Simulation summary

According to transition-state theory on HSE06-D3(BJ)//r2SCAN+rVV10, the reaction Ru(cymene)(chd·H)* + H2 → RuH(cymene)* + chd·H2 on methylated amorphous SiO2 (a model of SiOCH), with 2.8 Si-CH3 and 1.4 OH per nm², carrying the product of O-H* + Ru(cymene)(chd) → O-Ru(cymene)(chd·H)* (1.45 nm² cell, gas at 10 Pa) (remark: not checked against measurements; a higher saddle may lie on the way; a lower path may exist; one patch of a glass that a learned potential made; the slab may have a lower form) has a log10 of the net rate per site in s⁻¹, ignoring competing reactions (150 °C) of -2.5, a log10 of the net rate per site in s⁻¹, ignoring competing reactions (250 °C) of -1.3, a log10 of the net rate per site in s⁻¹, ignoring competing reactions (350 °C) of -0.5 and a log10 of the net rate per site in s⁻¹, ignoring competing reactions (450 °C) of 0.1.